Computed values

Q: What does r2SCAN+rVV10 give for orthorhombic RbPrZnS$_3$ in Pnma?
A: The shear modulus is 29 GPa and the Young's modulus is 73 GPa.

Q: What does r2SCAN+U give for monoclinic Nb$_5$V$_4$O$_{12}$ in Pm?
A: The shear modulus is 117 GPa and the Young's modulus is 286 GPa.

Q: What does r2SCAN give for Fe4CoNi in C2/m?
A: The shear modulus is 83 GPa and the Young's modulus is 216 GPa.

Q: What does r2SCAN+U give for monoclinic K$_2$BiNi$_3$O$_8$ in P2$_1$/c?
A: The shear modulus is 31 GPa and the Young's modulus is 82 GPa.